We ran HSE03 on an isolated sheet of molybdenum trioxide and found that its ionization energy is 9.42 eV.
When a sheet of Bi3SbSe6 (+2% uniaxial strain in its plane, at right angles to a shortest lattice vector) is calculated with PBEsol, the ionization energy is 5.75 eV.
When an isolated sheet of GST124 (+4% uniaxial strain along a shortest lattice vector, other dimensions held) is calculated with PBE (remark: doubtful), the ionization energy is 4.68 eV.
When a sheet of CrFeBr6 is calculated with HSE06 (remark: not the ground state; doubtful), the ionization energy is 7.43 eV.
When an isolated sheet of bismuth sulfide (on the lattice of Bi2Se3) is calculated with HSE06@PBE, the ionization energy is 6.92 eV.
When an isolated sheet of SnBiSbSe4 is calculated with r²SCAN (remark: doubtful), the ionization energy is 5.69 eV.
When an isolated sheet of ordered Bi2Te0.5Se2.5 is calculated with r²SCAN (remark: doubtful), the ionization energy is 6.13 eV.
We ran LDA on an isolated sheet of molybdenum diselenide (+2.4% uniaxial strain in its plane, at right angles to a shortest lattice vector) and found that its ionization energy is 5.45 eV.
We ran revPBE on a sheet of GeS and found that its ionization energy is 5.04 eV.
We ran r²SCAN on a sheet of WTe2 (+2% biaxial strain in its plane) and found that its ionization energy is 4.97 eV.
We ran SCAN on an isolated sheet of gallium selenide (+1.5% biaxial strain in its plane) and found that its ionization energy is 5.97 eV.
We ran rev-vdW-DF2 on a sheet of Hf2TiS3Se3 (+2% biaxial strain in its plane) and found that its ionization energy is 5.99 eV.